DFT results

The H<sub>i</sub>–N<sub>O</sub> center in low quartz (SiO<sub>2</sub>) (net spin 1 μB at charge -1 and 0 μB at charge -2, in a metastable form at charge -2) was studied in DFT-r2SCAN (remark: one charge is never the lowest (negative U); the pair isn't bound at some charges; one vibration describes it poorly; from an extrapolated curve; such values missed their lab check), where its electron–phonon coupling strength (Huang–Rhys factor) in charge state -2, from the geometry of charge state -1 equals 53.